Calculated properties

[DFT (LDA)] SnTe (space group P63/mmc), started as wurtzite (remark: doubtful: it includes the strain energy of another functional's geometry): relative energy E_rel vs. the NiAs-type polymorph = 129.3 meV/atom
[PET-OMAD-S (machine-learned potential)] ScP (space group No. 194), from an initial WZ structure: relative energy E_rel vs. the NiAs-type polymorph = 139.6 meV/atom